Task: estimate the r2SCAN+rVV10 result for PbZnTe2 (R3m).
Answer: volume per atom 32 Å³ per atom

Q: What does r2SCAN give for cubic OsTi₃ (Pm3̄n)?
A: The volume per atom is 16 Å³ per atom.